DFT results

Compound & System & Method & Remark & Result \\
\hline
rearranged form of amorphous HfO2 with F, then modified (O replaced by 2 F: 1.7 per nm²) & recoil ejection of HfF from the surface, single trajectory, 16.27 eV kick to the whole HfF group along the outward normal (1 Hf-O and 6 Hf-F surface bonds, Hf 1.76 Å below the topmost atom), 1.19 nm² cell at 0 K, fragment taken as the kicked atoms with the ligands they carried, less any lost on the way & r²SCAN molecular dynamics & may be off, as the trajectory didn't conserve energy well; a learned potential made the glass & drag-back force on the escaping fragment at 143.41 fs -3.33 eV/Å; drag-back force on the escaping fragment at 166.9 fs 1.37 eV/Å; drag-back force on the escaping fragment at 193.82 fs -0.04 eV/Å \\
rearranged form of amorphous Al2O3 with OH & recoil ejection of Al(OH) from the surface, kick along the outward normal to the group Al(OH) as a whole, which has 3 Al-O bonds to the surface and whose Al lies 1.63 Å below the highest atom, 1.11 nm² cell at 0 K, one trajectory after a recoil of 17.14 eV, the departing fragment being the kicked atoms with any ligands that hung on them, less any that have broken away & r²SCAN molecular dynamics & a learned potential made the glass & drag-back force on the escaping fragment at 83.8 fs -1.37 eV/Å \\